Calculated properties

compound & space group & theory & computed E$_{g}$^dir [eV] \\
\hline
monoclinic Rb$_{3}$La$_{2}$PuTe$_{6}$ & No. 12 & HSE06 & 2.23 \\